{"compound": "Co4NiSi10", "space_group": "R-3m", "system": "+1.6% biaxial strain in the (10-10) plane", "method": "LDA", "cell parameter along the c axis [Å]": 46.51, "theoretical density [g/cm3]": 5.096, "mean nearest-neighbor separation [Å]": 2.281, "shortest Si nearest-neighbour distance [Å]": 2.267, "largest Si–ligand distance in the first coordination shell [Å]": 2.682, "out-of-plane strain normal to (10-10) [%]": -1.387}
{"compound": "C4HfNb2Ti", "space_group": "C2/m", "system": "-1.5% biaxial strain in the (100) plane", "method": "MACE-MPA-0 (machine-learned potential)", "volume per atom [Å³/atom]": 11.2}
{"compound": "ordered Cd0.5Zn0.5O", "space_group": "Cm", "system": "+0.5% uniaxial strain along [010]", "method": "PET-MAD-S 1.6 (machine-learned potential)", "volume per atom [Å³/atom]": 13.8}
{"compound": "Co3NiSi8", "space_group": "R-3m", "method": "PBE", "DOS near EF (about ±0.4 eV) [states/eV per atom]": 0.285}